Task: estimate the HSE06 hybrid DFT result for KSr$_{3}$SbO$_{6}$ [R-3c].
Answer: calculated energy band gap 4.5 eV